First-principles data

Q: What does ωB97M-V//r²SCAN+rVV10 give for SiCl4 adsorbed on OH-terminated amorphous Al2O3 (7.2 OH nm⁻²) (slab cell with a surface area of 1.11 nm²) (remark: not checked against measurements; includes a surface proton's move; one patch of a glass that a learned potential made; the slab has a lower form)?
A: The molecular adsorption energy (negative if bound) is -0.99 eV.

Task: estimate the r²SCAN+rVV10 result for MoO2Cl2 adsorbed on a full inhibitor layer of butylphosphonic acid (bound by BuPO3H2 + OH* → PC4H10O3* + H2O; 4.5 per nm²) on hydroxylated m-ZrO2(-111) with 4.5 bridging OH/nm² (slab cell with a surface area of 1.33 nm²) (remark: not checked against measurements; the reference layer relaxed to a lower form).
Answer: molecular adsorption energy (negative if bound) -0.52 eV